Calculated properties

| formula | space group | system | functional | remark | result |
|---|---|---|---|---|---|
| the gas-phase dissociative ionization e⁻ + MoF5(SH) → MoF4(SH)⁺ + F + 2 e⁻ | - | - | CCSD(T)//ωB97X-D3(BJ) | not checked against measurements; some of this molecule's thresholds have a large triples correction | Eth (thermochemical, 0 K) 12.70 eV |
| O vacancy with added 2 F near the interface of SiO2 on the polar faces of 4H-SiC | - | 0.7 Å into the amorphous SiO2 from interface 2, the C face, (000-1), of 4H-SiC against SiO2 | HSE06 | one site in one model; its depth differs with its charge | integrated spin density in charge state -1 1 Bohr magnetons; peak single-atom spin from Hirshfeld population analysis, on C, in the -1 charge state 0.60 Bohr magnetons |
| Sc at the Σ = 5 (310)[001] symmetric tilt grain boundary in bcc Mo | - | substituting for Mo, 3.19 solute atoms per nm² | r²SCAN + Landauer transport | this method missed its lab check on pure metals' clean boundaries; may not be converged | added area-specific resistance vs. the undoped boundary 0.329 fΩ m²; resistance-area product 0.997 fΩ m²; electron reflection coefficient R (mean) 55.0 %; Landauer conductance per unit area 0.5521 ×10¹⁵ S/m² |
| SiMe3Cl adsorbed on bare amorphous HfO2 | - | coverage 0.84 per nm², intact | RPBE-D3//r²SCAN+rVV10 | not checked against measurements; one small patch, and a learned potential made the glass; at best metastable, as a reacted form is lower in r2SCAN+rVV10 | binding energy to the surface (negative if bound) -0.88 eV |
| clean Ru(0001) surface | - | band of the bend of CH bonded to two C and Ru (mixed with the C-C stretch of CH bonded to two C and Ru; the 5th highest in wavenumber of 7 such; one mode per cell) at the reacting site after the step RuCp2 → Ru(C5H5)* + C5H5*, 1.0 nm² cell | PBEsol | not checked against measurements; the product may have lower forms | surface-normal component of the infrared intensity per cell 0.0 km/mol |
| Sn on Ga's site with added H near the interface of amorphous Al2O3 on β-Ga2O3(-201) | - | 7.0 Å into the β-Ga2O3 from interface 1 | r2SCAN | one site in one model; its depth differs with its charge; not checked against measurements | passivation reaction energy (negative if exothermic) exchanging atoms with H2 molecules (Fermi level at mid-gap of β-Ga2O3) -0.15 eV |
| amorphous In-Zn-O with In:Zn = 1:2 | - | Zn atom (bonded to 4 O at 1.90 to 2.07 Å), defect-free, quenched sample 5 | LAK on r²SCAN geometries | such values missed their lab check; a learned potential made the glass | C_Q (e²qQ/h) of ⁶⁷Zn 22.8 MHz |
| amorphous InGaZnO₄ with 6.9 OH/nm² | - | reaction O-H* + O-GaEt2* → (O)2GaEt* + C2H6 (later ligand exchange; following O-H* + GaEt3 → O-GaEt2* + C2H6; the grafted Ga is bonded to two O of the surface), 1.16 nm² cell | ωB97M-V//r²SCAN+rVV10 | not checked against measurements; one patch of a glass that a learned potential made | reaction energy to the separated products 0.15 eV; pre-desorption reaction energy (to adsorbed products) 0.94 eV |
| beta-Ga2O3 | C2/m | Cl on O's site next to Fe on Ga's site, charge +1, spin 5/2, on the O site with 3 Ga at a mean 1.91 Å and the Ga site with 6 O at a mean 2.00 Å, about C1 symmetry, nucleus: Cl with 2 Ga at 2.27 to 2.40 Å and 1 Fe at 2.40 Å, part of the defect, 2.4 Å from the atom with the most spin | HSE06 | - | ³⁵Cl NQCC -14.9 MHz; asymmetry parameter η 0.78; integrated spin magnetization in the atom's Voronoi volume 0.061 electrons; integrated s spin density inside the atomic PAW sphere 0.005 electrons; atomic p spin population ρp (PAW sphere) 0.048 electrons; integrated d spin density inside the atomic PAW sphere 0.001 electrons |
| amorphous indium gallium zinc oxide with an atomic ratio of In:Ga:Zn = 5:1:6 | - | In atom (neighbours O at 2.18, 2.19, 2.20, 2.25 and 2.28 Å; H at 2.06 Å; nearest metal Zn at 2.90 Å; 2.06 Å from the defect) at an O vacancy holding one H (charge 0; as H on metal; the missing O was bonded to 2 In and 2 Zn; nearest metals Zn at 1.9 Å, In at 2.0 Å, In at 2.0 Å, Zn at 2.3 Å and Zn at 3.1 Å) | r2SCAN | not checked against measurements; a learned potential made the glass; it may ionize in a larger cell; this method's Ga and In couplings were 30 to 70% too small in two measured radicals; the isotropic part lacks core polarization; this form is never the stable one in HSE06 | isotropic part of the ¹¹⁵In hyperfine tensor 177 MHz; principal hyperfine parameter Aii of ¹¹⁵In (smallest in magnitude) 166 MHz; principal hyperfine parameter Aii of ¹¹⁵In (second largest in magnitude) 167 MHz; largest-magnitude eigenvalue of the In-115 hyperfine matrix 197 MHz |
| a Ge dangling bond (backed by two Ge and one Si) near the interface of SiO2 on relaxed Si0.25Ge0.75(001) | - | 0.5 Å into the Si0.25Ge0.75 from interface 2, total charge 0, reaction: Ge-H + H′2 → Ge-H′ + HH′ | r2SCAN | one path at one site in one model; the same calculation in HSE06 missed its lab check | forward barrier height 2.92 eV; reverse barrier 2.25 eV; ΔE_rxn 0.67 eV |
| amorphous In-Ga-Zn oxide (In:Ga:Zn = 1:4:1) | - | O atom (bonded to 3 Ga; 2.62 Å from the defect) at an O vacancy holding one H (charge -1; as H on metal; the missing O was bonded to 1 In, 2 Ga and 1 Zn; nearest metals Ga at 1.7 Å, Zn at 2.1 Å, In at 2.3 Å, Ga at 2.6 Å and Ga at 3.4 Å) | r2SCAN | such values missed their lab check; a learned potential made the glass; metals trap two of the electrons, and in HSE06 such forms are almost never as stable as charge +1; includes a lasting rearrangement of the glass | nuclear quadrupole coupling constant C_Q of ¹⁷O 4.79 MHz; electric field gradient asymmetry parameter 0.48 |